Calculated properties

We ran GGA-PBEsol on a (110)-oriented GeSiTi surface [F222] (8.4 Å thick film) and found that its N(E) within ~0.2 eV of E_F is 0.568 states/eV per atom.
We ran PBEsol+D3(BJ) on dhcp Cu and found that its N(E) within ~0.2 eV of E_F is 0.304 states/eV per atom and its average Fermi velocity is 10.35 10⁵ m/s.
We ran GGA-PBE on a (001)-oriented bcc In surface (11.2 Å thick film) (remark: doubtful: the k-mesh, or the interpolation on it, may be too coarse) and found that its N(E) within ~0.2 eV of E_F is 0.494 states/eV per atom.
When MoB4 [Immm] is calculated with GGA-PBEsol, the N(E) within ~0.2 eV of E_F is 0.080 states/eV per atom.
When a (010)-oriented MnMo surface [Cmmm] (8.5 Å thick film) is calculated with GGA-PBE, the N(E) within ~0.2 eV of E_F is 1.078 states/eV per atom, the spin polarisation near the Fermi level is 22.59 % and the maximum local spin moment is 2.350 μB.
We ran rev-vdW-DF2 on a (11-20)-oriented hexagonal MoP surface (4.8 Å thick film) (remark: doubtful) and found that its N(E) within ~0.2 eV of E_F is 0.400 states/eV per atom.
We ran GGA-PBEsol on a (11-20)-oriented CrMnTe2 surface [P-3m1] (6.1 Å thick film) and found that its N(E) within ~0.2 eV of E_F is 0.636 states/eV per atom, its spin polarisation near the Fermi level is 29.12 % and its maximum local spin moment is 3.616 μB.
We ran PBEsol+D3(BJ) on a (100)-oriented AgInSe2 surface [P4/nmm] (3.9 Å thick film) and found that its N(E) within ~0.2 eV of E_F is 0.230 states/eV per atom.
When 1T-S2Ta is calculated with rev-vdW-DF2, the N(E) within ~0.2 eV of E_F is 0.493 states/eV per atom and the average Fermi velocity is 5.328 10⁵ m/s.
We ran GGA-PBE on a (001)-oriented Cu3Ni2 surface [C2/m] (8.0 Å thick film) (remark: doubtful) and found that its N(E) within ~0.2 eV of E_F is 1.069 states/eV per atom.
When a (111)-oriented Ag surface (4.8 Å thick film) is calculated with DFT-LDA, the N(E) within ~0.2 eV of E_F is 0.287 states/eV per atom.
When a (100)-oriented HfSi2Ti surface [Pmn2_1] (3.7 Å thick film) is calculated with GGA-PBE, the N(E) within ~0.2 eV of E_F is 0.708 states/eV per atom.